octafluorocyclobutane adsorbed on bare Ge(100), with buckled dimers (p(2×2)) (coverage 0.78 per nm², intact) was studied in r²SCAN+rVV10, where its adsorbate net charge from Bader analysis equals -0.08 e and its adsorption-induced vacuum level shift equals -0.10 eV. Within r²SCAN+rVV10, TiCp(NMe2)3 adsorbed on bare C54-TiSi2(001) (coverage 0.64 per nm², intact) (remark: the thin slab distorts; the surface is metastable, as it has a lower form) is found to have an adsorbate net charge from Bader analysis of -0.16 e and a work function change upon adsorption of -0.63 eV. Within r²SCAN+rVV10, HNMe2 adsorbed on bare Rh(111) (coverage 1.01 per nm², intact) is found to have an adsorbate net charge from Bader analysis of 0.17 e and a work function change upon adsorption of -1.15 eV. adsorbed C atom on Ru(10-15) was studied in rev-vdW-DF2, where its q_ads (Bader) equals -0.73 e, its change in work function due to adsorption of one adsorbate per 1.35 nm² equals 0.06 eV and its largest harmonic frequency of the adsorbed species equals 511 1/cm. Within r²SCAN+rVV10, Al(NMe2)3 adsorbed on amorphous Al2O3 with 7.2 OH per nm² (coverage 0.90 per nm², intact) (remark: one small patch, and a learned potential made the glass; the surface is metastable, as it has a lower form; at best metastable, as a reacted form is lower in r2SCAN+rVV10; a bond of the surface opens) is found to have an adsorbate net charge from Bader analysis of 0.04 e and an adsorption-induced vacuum level shift of -0.31 eV. Within r²SCAN+rVV10, AlCl₃ on β-Si₃N₄(0001) with surface coverages of 6.0 OH/nm² and 6.0 NH/nm² (coverage 0.67 per nm², intact) (remark: the surface is metastable, as it has a lower form; a bond of the surface opens) is found to have an adsorbate net charge from Bader analysis of 0.02 e and an adsorption-induced vacuum level shift of 0.46 eV. the Si-terminated MoSi₂(10-11) slab (hexagonal bulk structure) with SiF₂N(CH₃)₂ adsorbed was studied in rev-vdW-DF2, where its q_ads (Bader) equals -0.45 e, its change in work function due to adsorption of one adsorbate per 1.07 nm² equals -0.44 eV and its largest harmonic frequency of the adsorbed species equals 3055 1/cm. Within r²SCAN+rVV10, Cu(111) with adsorbed Mo(C₆H₆)₂ and no other surface species or termination layer (coverage 1.14 per nm², intact) is found to have an adsorbate net charge from Bader analysis of 0.16 e and a work function change upon adsorption of -1.60 eV. H₂O on fluorinated monoclinic ZrO₂(001) with F_br at 7.5 nm⁻² (coverage 0.93 per nm², intact) was studied in r²SCAN+rVV10, where its adsorbate net charge from Bader analysis equals 0.05 e and its adsorption-induced vacuum level shift equals -0.42 eV. Within rev-vdW-DF2, SiCl₂OCH₃ adspecies on the Si termination of NbSi₂(10-12) is found to have a q_ads (Bader) of -0.66 e, a change in work function due to adsorption of one adsorbate per 1.53 nm² of -0.15 eV and a largest harmonic frequency of the adsorbed species of 3065 1/cm. atomic P adsorbed on Ni/Si-terminated NiSi(010) (axes b < a < c) was studied in rev-vdW-DF2, where its q_ads (Bader) equals -0.88 e, its change in work function due to adsorption of one adsorbate per 1.16 nm² equals 0.04 eV and its largest harmonic frequency of the adsorbed species equals 321 1/cm. Within rev-vdW-DF2, C6H6 adsorbed on Mo(110) precovered with 10.7 O per nm² (1.12 nm² cell) (remark: the layer rearranges into a higher form than its reference, and a lower one may exist; the layer has a lower arrangement that the search missed) is found to have a q_ads (Bader) of -0.43 e, an adsorption-induced work function change of -0.65 eV and a largest harmonic frequency of the adsorbed species of 3081 1/cm. adsorbed H₂ on Si-terminated CoSi₂(111) carrying 8.1 pre-adsorbed Cl per nm² (1.12 nm² cell) was studied in rev-vdW-DF2 (remark: the surface itself rearranges), where its q_ads (Bader) equals 0.00 e, its adsorption-induced work function change equals 0.00 eV and its largest harmonic frequency of the adsorbed species equals 4294 1/cm. Within rev-vdW-DF2, Ir(cod) adsorbed on Ir(111) (cod: 1,5-cyclooctadiene) is found to have a q_ads (Bader) of 0.29 e, a change in work function due to adsorption of one adsorbate per 1.03 nm² of -1.22 eV and a largest harmonic frequency of the adsorbed species of 3017 1/cm. CH₃C(C)CH adsorbed on the Al/Co-terminated CoAl(110) surface was studied in rev-vdW-DF2, where its q_ads (Bader) equals -1.69 e, its change in work function due to adsorption of one adsorbate per 0.91 nm² equals -0.50 eV and its largest harmonic frequency of the adsorbed species equals 3016 1/cm. Within r²SCAN+rVV10, GaEt3 adsorbed on hydroxylated bixbyite In2O3(111), with 3.4 bridging OH per nm² (coverage 0.56 per nm², intact) (remark: at best metastable, as a reacted form is lower in r2SCAN+rVV10) is found to have an adsorbate net charge from Bader analysis of -0.07 e and an adsorption-induced vacuum level shift of 0.35 eV. Within rev-vdW-DF2, IrH(PF3)3 adsorbed on Al/Ir-terminated IrAl(110) is found to have a q_ads (Bader) of -1.02 e, a change in work function due to adsorption of one adsorbate per 1.79 nm² of 0.23 eV and a largest harmonic frequency of the adsorbed species of 1449 1/cm. Within rev-vdW-DF2, Co(CO)₂ on Co(0001) is found to have a q_ads (Bader) of -0.66 e, a change in work function due to adsorption of one adsorbate per 0.85 nm² of 0.18 eV and a largest harmonic frequency of the adsorbed species of 1775 1/cm. Within rev-vdW-DF2, adsorbed CH₃CHCHC on Sc–Si-terminated ScSi(010) (lattice constants ordered c < a < b) (remark: the program warned about an electronic state) is found to have a q_ads (Bader) of -1.93 e, a change in work function due to adsorption of one adsorbate per 1.16 nm² of 0.14 eV and a largest harmonic frequency of the adsorbed species of 3010 1/cm. Within rev-vdW-DF2, Mo(N(CH3)2)2N adsorbed on Mo/N-terminated β-Mo2N(001) is found to have a q_ads (Bader) of -0.79 e, a change in work function due to adsorption of one adsorbate per 1.08 nm² of -0.66 eV and a largest harmonic frequency of the adsorbed species of 3025 1/cm. Within r²SCAN+rVV10, MeCHO adsorbed on Si(100)-(2×1), with one OH and one H on each dimer, and every OH on the same side of the row (coverage 0.85 per nm², intact) (remark: at best metastable, as a reacted form is lower in r2SCAN+rVV10) is found to have an adsorbate net charge from Bader analysis of 0.02 e and an adsorption-induced vacuum level shift of -0.14 eV. Within rev-vdW-DF2, adsorbed Al(C₂H₅)₃ on the Al/Ni-terminated (110) surface of NiAl at a cyclopentadienyl precoverage of 1.8 nm⁻² (1.64 nm² cell) is found to have a q_ads (Bader) of -0.24 e, an adsorption-induced work function change of 0.10 eV and a largest harmonic frequency of the adsorbed species of 2982 1/cm. Within r²SCAN+rVV10, W(CO)₆ on hydroxyl-covered monoclinic HfO₂ (-111) with μ1-OH, bridging OH and H₂O densities of 2.3, 2.3 and 2.3 nm⁻², respectively (coverage 0.76 per nm², intact) is found to have an adsorbate net charge from Bader analysis of -0.01 e and an adsorption-induced vacuum level shift of -0.31 eV. atomic O adsorbed on Al-terminated θ-CuAl2(001) precovered with 10.9 O per nm² (1.46 nm² cell) was studied in rev-vdW-DF2 (remark: the surface itself rearranges; the layer rearranges into a higher form than its reference, and a lower one may exist; the layer has a lower arrangement that the search missed; may include a further rebuilding of the surface), where its q_ads (Bader) equals -1.71 e, its adsorption-induced work function change equals -0.12 eV and its largest harmonic frequency of the adsorbed species equals 656 1/cm. SiCl₂CH₃ adsorbate on Si-terminated RhSi(011) with the MnP structure (lattice axes b < a < c) was studied in rev-vdW-DF2 (remark: some starts fell apart, so it may be short-lived), where its q_ads (Bader) equals -0.11 e, its change in work function due to adsorption of one adsorbate per 1.58 nm² equals -0.09 eV and its largest harmonic frequency of the adsorbed species equals 3033 1/cm. Within r²SCAN+rVV10, iPrOH adsorbed on bare α-quartz SiO2(0001), closed by siloxane bridges (coverage 0.70 per nm², intact) is found to have an adsorbate net charge from Bader analysis of 0.00 e and an adsorption-induced vacuum level shift of -0.01 eV. octafluorocyclobutane adsorbed on hydroxylated wurtzite ZnO(10-10), with 3.0 terminal OH, 3.0 bridging OH and 3.0 H2O per nm² (coverage 0.75 per nm², intact) was studied in r²SCAN+rVV10, where its adsorbate net charge from Bader analysis equals -0.04 e and its adsorption-induced vacuum level shift equals -0.02 eV. Within rev-vdW-DF2, ring-C6 adsorbed on Si-terminated PtSi(011) (axes b < a < c) (ring-C6: a ring of bare carbon atoms) is found to have a q_ads (Bader) of -2.12 e, a change in work function due to adsorption of one adsorbate per 1.58 nm² of -0.01 eV and a largest harmonic frequency of the adsorbed species of 1788 1/cm. SiHCH₃/δ-Ni₂Si(100) (Ni-terminated, axes b < a < c) was studied in rev-vdW-DF2, where its q_ads (Bader) equals 0.31 e, its change in work function due to adsorption of one adsorbate per 1.05 nm² equals -0.27 eV and its largest harmonic frequency of the adsorbed species equals 3034 1/cm. Ti(CH3CH(CH3)O)2 adsorbed on Si/Ti-terminated Ti5Si3(0001) was studied in rev-vdW-DF2 (remark: the program warned about an electronic state), where its q_ads (Bader) equals -0.01 e, its change in work function due to adsorption of one adsorbate per 1.44 nm² equals -0.93 eV and its largest harmonic frequency of the adsorbed species equals 3016 1/cm. Within r²SCAN+rVV10, H adatom on a bare Pt(111) slab (coverage 0.94 per nm²) (remark: the program warned about an electronic state) is found to have an adsorbate net charge from Bader analysis of -0.06 e, a work function change upon adsorption of -0.03 eV and an absolute value of the Hirshfeld magnetic moment on the adsorbate of 0.00 Bohr magnetons. Within r²SCAN+rVV10, the O₃ adsorption complex on Si₀.₅Ge₀.₅(100)-(2x1) at an chlorine coverage of one atom per dimer atom (coverage 0.82 per nm², intact) (remark: one random arrangement of the alloy; at best metastable, as a reacted form is lower in r2SCAN+rVV10; a bond of the surface opens) is found to have an adsorbate net charge from Bader analysis of -1.62 e and an adsorption-induced vacuum level shift of 0.32 eV.